When a pair made of a tin-for-gallium substitution and a calcium-for-gallium substitution ($\mathrm{Sn_{Ga}}$–$\mathrm{Ca_{Ga}}$) in monoclinic gallium oxide (charge +1, spin 1/2, on the Ga site with 6 O at a mean 2.00 Å and the Ga site with 6 O at a mean 2.00 Å, about C1 symmetry, nucleus: Ga with 6 O at 1.94 to 2.08 Å, 4.38 Å from the atom with the most spin) is calculated with r²SCAN on HSE06 geometries (remark: the isotropic part lacks core polarization; in a test radical the isotropic part was over 25% off the all-electron value), the isotropic ⁶⁹Ga hyperfine coupling a is -16.0 MHz and the axial ⁶⁹Ga hyperfine coupling b (A∥ = a + 2b) is 0.89 MHz.

When a pair made of interstitial hydrogen and arsenic on the gallium site ($\mathrm{H_{i}}$–$\mathrm{As_{Ga}}$) in zinc-blende gallium arsenide (No. 216) (charge 0, spin 1/2, about C3v symmetry, nucleus: Ga with 4 As at 2.44 to 2.45 Å, 2.45 Å from the atom with the most spin, mean of 6 alike) is calculated with PBEsol on HSE06 geometries (remark: this charge is never the stable one; rough, as it's sensitive to the k-mesh; the isotropic part lacks core polarization), the isotropic ⁶⁹Ga hyperfine coupling a is -5.06 MHz and the axial ⁶⁹Ga hyperfine coupling b (A∥ = a + 2b) is 0.56 MHz.

When Al on Ga's site next to Mn on Ga's site in wurtzite GaN (P63mc) (charge +1, spin 3/2, about C1 symmetry, nucleus: Ga with 4 N at 1.94 to 2.00 Å, 3.2 Å from the atom with the most spin) is calculated with DD-PBE0 on HSE06 geometries (remark: the isotropic part lacks core polarization), the isotropic ⁶⁹Ga hyperfine coupling a is 26.3 MHz and the axial ⁶⁹Ga hyperfine coupling b (A∥ = a + 2b) is 1.48 MHz.

We ran DD-PBE0 on HSE06 geometries on a pair made of a silicon-for-gallium substitution and an oxygen-for-phosphorus substitution ($\mathrm{Si_{Ga}}$–$\mathrm{O_{P}}$) in zinc-blende gallium phosphide (charge +1, spin 1/2, about Cs symmetry, nucleus: Ga with 3 P at 2.33 to 2.36 Å, with the most spin, mean of 2 alike) (remark: this charge is never the stable one; the isotropic part lacks core polarization) and found that its isotropic ⁶⁹Ga hyperfine coupling a is 547 MHz and its axial ⁶⁹Ga hyperfine coupling b (A∥ = a + 2b) is 51.0 MHz.